TaV2SiC4 (P3m1), +2% biaxial strain in the (10-10) plane; PBEsol; volume 12 Å3/atom
hexagonal MoP, +0.5% biaxial strain in the (0001) plane; optB88-vdW; product of resistivity and electron mean free path in the ab plane 12.98 10⁻¹⁶ Ω m²; ρλ product along [001] 9.212 10⁻¹⁶ Ω m²; energy relative to the unstrained structure 0.717 meV atom⁻¹; half-trace of the in-plane stress tensor (compression negative) 1.801 GPa
tetragonal sodium mercury gallium sulfide (NaHg2GaS4) (I-42m), on the lattice of AgHg2GaS4; HSE06; calculated direct band gap 1.897 eV
Cd2HgSSe2 (P3m1); Stillinger-Weber (force field); K_0 56 GPa